First-principles data

formula; space group; system; theory; remark; result
F on S's site beside a vacancy of S across the layer in free-standing monolayer 2H-WS2; -; -; r2SCAN+rVV10; "the same atoms are lower as another defect; a lower bound, as the guest's own compounds aren't counted; not checked against measurements"; "E_form of the neutral defect, W-rich, F reference: F2 gas 0.08 eV; E_form of the neutral defect, S-rich, F reference: F2 gas 2.62 eV"
OH-terminated α-cristobalite SiO2(101) with 4.9 single Si-OH groups per nm²; -; band of the O-H stretch of weakly hydrogen-bonded OH bonded to Si (one mode per cell) at the reacting site before the step O-SiMe3* + ZrCp(NMe2)3 → O-Zr(C5H5)(NMe2)2* + SiMe3(NMe2) (earlier: SiMe3(NMe2) binds at O-H and loses NMe2 as HNMe2), cell covering 1.6 square nanometres; PBEsol; -; average length of the bonds undergoing the stretching vibration 0.985 angstrom
half a monolayer of O in threefold-hollow sites on Mo(110), 2×1; -; "band of the rock of CH3 bonded to N (the 2nd highest in wavenumber of 4 such; one mode per cell) at the reacting site after the step SiMe3(NMe2) → SiMe3* + NMe2*, cell covering 1.1 square nanometres"; PBEsol; "not checked against measurements; the product may have lower forms"; integrated IR absorption intensity per cell, polarised along the surface normal 0.9 km/mol
4H-SiC; P63mc; Cl on C's site next to Sc on Si's site, 4H polytype, charge -1, spin 1/2, on the hexagonal site of C and the quasi-cubic site of Si, about C1 symmetry, nucleus: C with 4 Si at 1.88 to 1.89 Å, 4.38 Å from the atom with the most spin; HSE06; -; "principal ¹³C hyperfine coupling constant of smallest magnitude 22.3 MHz; ¹³C hyperfine principal value A2 (intermediate in magnitude) 22.4 MHz; ¹³C hyperfine tensor eigenvalue with the largest absolute value 26.6 MHz; core contribution to A_iso(¹³C) -0.91 MHz"
CH2C(C)CH2 adsorbed on Al/Cu-terminated η2-CuAl (001) (b < c < a axis convention); -; -; optB88-vdW//rev-vdW-DF2; the same calculation in rev-vdW-DF2 missed its lab check; formation energy relative to CH4(g) and H2(g) 4.10 eV
unfunctionalized MgO(100); -; ordered monolayer of the phosphonic acid C6H7O3P (R-PO(OH)2 → RPO3H* + H*, R = phenyl, H* on a surface anion), coverage 4.55 molecules nm⁻², 2 per surface cell; r2SCAN+rVV10 on rev-vdW-DF2 geometries; "not checked against measurements; protons moved, so the layer isn't quite the equation's product; the molecules pull a cation off the surface, and may etch it"; reaction energy per molecule relative to the uncoated surface and gas-phase molecules (negative = favorable) -3.20 eV
a perfect crystal of fcc Cu; -; pulled normal to (513) at 0 K with the lateral lattice held and no shear, in its smallest cell, which allows no slip, tension positive; r²SCAN; -; "σnn(ε = 18%) 20.6 GPa; σnn(ε = 21%) 21.6 GPa; σnn(ε = 24%) 22.1 GPa; σnn(ε = 27%) 22.4 GPa; σnn(ε = 30%) 22.4 GPa; σnn(ε = 30.75%) 22.3 GPa"
the reaction (CH3)2NNH2* → CH3N(CH2)NH2* + H* on Ru(0001) precovered with 11.8 F per nm²; -; 1.02 nm² cell; harmonic transition-state theory on r2SCAN+rVV10//rev-vdW-DF2; "the same calculation in rev-vdW-DF2 missed its lab check on clean surfaces' barriers; the barrier may be too high, as the path starts above the reactants' lowest state; may be too fast, as any rise to the separated fragments isn't counted"; "log10(k1/s⁻¹), forward step, T = 200 °C 5.6; log10(k1/s⁻¹), forward step, T = 300 °C 6.6; log10(k1/s⁻¹), forward step, T = 400 °C 7.4"